Computed values

| Formula | System | Method | Remark | Initial-state ⟨ΔE_B⟩ of Ta 4f referenced to the mean line inside the electrode [eV] | Minimum initial-state Ta 4f binding energy minus the mean value inside the electrode [eV] | Maximum initial-state Ta 4f core-level shift relative to the mean line inside the electrode [eV] |
|---|---|---|---|---|---|---|
| amorphous HfO2 between TaN(001) electrodes with 4.8 more O per nm² | model's 8 Ta atoms bonded to six N and one Ta in the electrode in a stack | PBEsol on r2SCAN geometries | atoms' shifts narrowly missed their lab check; one small model of the interface; the stack has a lower, rebuilt form | -0.14 | -0.33 | 0.12 |